We ran DFT-r2SCAN on Pt substituting for Au in AuCu4Sn3 (space group Pmm2) (1 in 4) and found that its lattice constant a is 4.248 Å, its lattice constant b is 4.976 Å, its lattice constant c is 6.798 Å, its mean distance from the doped site to its 6 nearest neighbours is 2.636 Å and its change in volume per atom is -0.403 %.
When Sb$_{Te}$ (site 5 of 6) in MgCd$_{4}$ZnTe$_{6}$ (space group P3m1) (x_Sb = 16.7%) is calculated with r2SCAN+rVV10, the calculated widest gap near the Fermi level is 0.275 eV and the calculated gap between filled and empty levels is 0.000 eV.
We ran DFT-r2SCAN on LaYNi$_{4}$Sn$_{2}$ (space group P$\bar{6}$m2) and found that its volume is 18.8 Å³ per atom.
When a neutral Cu vacancy (site 3 of 4) in HfZrCu6 (space group Pmm2) (32-atom cell) is calculated with HSEsol, the density of states within about 0.4 eV of the Fermi level is 0.419 states/eV per atom.